Computed values

At the rev-vdW-DF2 level, PH adsorbed at the (011) face of IrSi with Si termination (axis convention b < a < c) shows a shortest P-Si distance (adsorbate P, surface Si) of 2.38 Å, a shortest P-Ir distance (adsorbate P, surface Ir) of 2.39 Å and a P–H bond distance in the adsorbate of 1.44 Å.
According to rev-vdW-DF2, the PF$_{3}$ adsorbate on a tetragonal MoSi$_{2}$(112) slab with Si termination and a pre-existing Si adlayer of 15.7 atoms/nm² (slab cell with a surface area of 1.65 nm²) (remark: the search may have missed a lower arrangement of the layer; the layer is metastable) has a shortest P-Si distance (adsorbate P, surface Si) of 2.33 Å and a maximum F–P bond distance in the adsorbate of 1.71 Å.
At the rev-vdW-DF2 level, PH on Si-terminated NiSi$_{2}$(111) shows a shortest P-Si distance (adsorbate P, surface Si) of 2.37 Å, a shortest P-Ni distance (adsorbate P, surface Ni) of 2.38 Å and a P–H bond distance in the adsorbate of 1.44 Å.
At the r2SCAN+rVV10 level, adsorbed PCl$_{3}$ on clean Pnma NiSi(010), with b the shortest cell edge (associative (non-dissociative) adsorption at 0.89 nm⁻²) (remark: the thin slab distorts; the surface is metastable, as it has a lower form; at best metastable, as a reacted form is lower in r2SCAN+rVV10) shows a shortest adsorbate–surface P–Si distance of 2.39 Å, a shortest adsorbate–surface Cl–Ni distance of 2.25 Å and a maximum change in P–Cl bond length upon adsorption of 0.331 Å.